{"compound": "Cu2PSe3", "space_group": "Imm2", "method": "r2SCAN meta-GGA", "bulk resistivity times mean free path along the axis where the product is largest [×10⁻¹⁶ Ω m²]": 140}
{"compound": "LaScSn", "space_group": "I4/mmm", "method": "r2SCAN meta-GGA", "bulk resistivity times mean free path along the axis where the product is largest [×10⁻¹⁶ Ω m²]": 79.6, "transport spin polarization [%]": 71}
{"compound": "Sc9Ni5Ge8", "space_group": "Immm", "method": "r2SCAN meta-GGA", "bulk resistivity times mean free path along the axis where the product is largest [×10⁻¹⁶ Ω m²]": 60.7}
{"compound": "Y5Rh4Ga", "space_group": "P4/mmm", "method": "r2SCAN meta-GGA", "bulk resistivity times mean free path along the axis where the product is largest [×10⁻¹⁶ Ω m²]": 19.1}
{"compound": "Ta3Pt5", "space_group": "P4/mmm", "method": "r2SCAN meta-GGA", "bulk resistivity times mean free path along the axis where the product is largest [×10⁻¹⁶ Ω m²]": 22.3}
{"compound": "RhPd2In3", "space_group": "P4/mmm", "method": "r2SCAN meta-GGA", "bulk resistivity times mean free path along the axis where the product is largest [×10⁻¹⁶ Ω m²]": 13.4, "transport spin polarization [%]": 7}
{"compound": "CaLa3Ga4", "space_group": "P4/mmm", "method": "r2SCAN meta-GGA", "bulk resistivity times mean free path along the axis where the product is largest [×10⁻¹⁶ Ω m²]": 20.1}
{"compound": "TiW7", "space_group": "R-3m", "method": "r2SCAN meta-GGA", "bulk resistivity times mean free path along the axis where the product is largest [×10⁻¹⁶ Ω m²]": 13.8}